the ordered PbS₀.₅Se₀.₅(110) surface [P4/mmm] (12.2 Å thick film) was studied in HSE06@PBE, where its E_vac − E_VBM equals 4.80 eV.
Within PBE, the neutral Vac_S defect in a sheet of tungsten sulfide WS₂ (36 atoms/cell) is found to have an E_vac − E_VBM of 5.52 eV.
Within PBEsol, the (112̄0) face of gallium aluminum nitride Ga₂AlN₃ [P3m1] (7.9 Å thick film) is found to have an E_vac − E_VBM of 5.66 eV.
the zinc-blende AlP(110) surface [F4̄3m] (7.8 Å thick film) was studied in PBE+D3(BJ), where its E_vac − E_VBM equals 5.61 eV.